At the PET-OMat-S (machine-learned potential) level, orthorhombic Ca2Pb4Se3S3 [Pmmm] shows a bulk elastic modulus of 49 GPa.
According to DFT-HSE06, orthorhombic ZnTeO3 [Pnma] has a bulk elastic modulus of 68 GPa.
According to PET-OMat-S (machine-learned potential), cubic CrMn2Ni [Fm-3m] has a bulk elastic modulus of 137 GPa.
At the PET-OMAD-S (machine-learned potential) level, LaAg2SnGe [I4mm] shows a bulk elastic modulus of 76 GPa.
At the PET-OMAD-S (machine-learned potential) level, orthorhombic Ag4CdHgBr8 [Amm2] shows a bulk elastic modulus of 10 GPa.
According to DFT-PBEsol, monoclinic Zr2Ti2C3 [C2/m] has a bulk elastic modulus of 188 GPa.
According to HISS, tetragonal LaRhGa4Si2 [P4/mmm] has a bulk elastic modulus of 107 GPa.
At the DFT-HSE06 level, Ta3Nb4Mo [Im-3m] shows a bulk elastic modulus of 200 GPa.
At the SevenNet-0 (machine-learned potential) level, Zr2Ni4ZnAl [P-3m1] shows a bulk elastic modulus of 152 GPa.
At the MACE-MPA-0 (machine-learned potential) level, hexagonal Ag6SnSb [P-6m2] shows a bulk elastic modulus of 67 GPa.
According to PET-OMat-S (machine-learned potential), Zr2Sn [I4/mcm] has a bulk elastic modulus of 107 GPa.
At the DFT-PBEsol level, monoclinic Pb8S5Se3 [Cm] shows a bulk elastic modulus of 57 GPa.
At the SevenNet-0 (machine-learned potential) level, YCo2P2 [P4/nmm] shows a bulk elastic modulus of 162 GPa.
According to r²SCAN+D3(BJ), GaGeTe3 [P-31m] has a bulk elastic modulus of 28 GPa.
At the PET-MAD-S 1.6 (machine-learned potential) level, monoclinic FrNa2Li2CuP2 [C2/m] shows a bulk elastic modulus of 22 GPa.
At the rVV10 level, monoclinic SnPb3Se4 [C2/m] shows a bulk elastic modulus of 27 GPa.